Simulation summary

crystal; symmetry; method; result
tetragonal HfGeO4; I41/a, #88; r²SCAN; "density 8.45 g/cm³; cohesive energy 6.42 eV/atom"
hexagonal ZnBaOTe; P63mc, #186; HSEsol; net moment 0.00 μB/atom
orthorhombic Al2MgSiAs4; Cmc21, #36; r²SCAN; energy of formation -0.49 eV/atom
K2HgPdF6; P21/c; r²SCAN; volume 16.2 Å³/atom
orthorhombic ZnIr4Gd; Cmmm, #65; r²SCAN; volume 17.0 Å³/atom
monoclinic CuYSe2; P21/c, #14; HSEsol; net moment 0.00 μB/atom
Zr2CrFeGe2; P21/m; r²SCAN; "density 7.20 g/cm³; energy above competing phases 18 meV/atom; cohesive energy 5.14 eV/atom; states at Fermi level 0.47 per eV per atom"
tetragonal MnLuPO; P4/nmm, #129; r²SCAN; volume 15.5 Å³/atom
tetragonal Be3Pt; I4/mmm, #139; r²SCAN; energy of formation -0.51 eV/atom
triclinic RbMnO4H4; P-1, #2; r²SCAN+rVV10; "density 3.35 g/cm³; cohesive energy 3.96 eV/atom"
Re2Be3B; P63/mmc; GGA-PBE; "density 11.99 g/cm³; energy above competing phases 179 meV/atom; cohesive energy 5.73 eV/atom; states at Fermi level 0.36 per eV per atom"
monoclinic CrXeF6; P21/c, #14; r²SCAN+U+rVV10; volume 16.3 Å³/atom
monoclinic SnS2O7; Cc, #9; GGA-PBE; energy of formation -1.26 eV/atom
hexagonal TlLiCl2; P63mc, #186; r²SCAN+rVV10; net moment 0.00 μB/atom
tetragonal Li3BAs2Se8; P-4, #81; r²SCAN; net moment 0.00 μB/atom
monoclinic AuBi2RbO4; C2, #5; HSE; energy of formation -0.94 eV/atom
monoclinic Mn2KO4; P21/m, #11; r²SCAN+U; "density 3.75 g/cm³; energy above competing phases 8 meV/atom"
triclinic BS2ClF6; P1, #1; rev-vdW-DF2; volume 17.4 Å³/atom
tetragonal Be2MgCl6; P-4n2, #118; GGA-PBE; net moment 0.00 μB/atom
rhombohedral AlGe2TaO6; R3, #146; r²SCAN; "density 5.12 g/cm³; energy above competing phases 136 meV/atom; cohesive energy 5.97 eV/atom"
rhombohedral Fe4Rb3Cl12; R-3, #148; r²SCAN+U+rVV10; net moment 0.00 μB/atom
Li2Mn2OTe2; P21/m; r²SCAN; volume 18.3 Å³/atom
monoclinic Ba2B7O8N3; C2, #5; PET-MAD, harmonic (on a structure that the potential relaxed and DFT didn't); "lowest optical phonon at Γ (negative if imaginary) by a learned potential 28 cm⁻¹; highest phonon at Γ without the LO shift by a learned potential 1538 cm⁻¹; lowest phonon among the waves that double the cell (negative if imaginary) by a learned potential 14 cm⁻¹; most imaginary phonon (negative, or 0 if there is none) by a learned potential 0 cm⁻¹; top of the phonon spectrum by a learned potential 1538 cm⁻¹; mean phonon frequency by a learned potential 624 cm⁻¹"
YOCl; R-3m; r²SCAN; electronic permittivity by r2SCAN 3.35